First-principles data

DD-PBE0 on HSE06 geometries gives a Zn_{Ga}-Sc_{Ga} pair in hexagonal gallium nitride (charge 0, spin 1/2, about Cs symmetry, nucleus: Ga with 4 N at 1.93 to 1.96 Å, 1.95 Å from the atom with the most spin) a quadrupole coupling eQVzz/h of ⁶⁹Ga of 12.2 MHz and a net spin on the atom (in its Voronoi cell) of -0.005 electrons.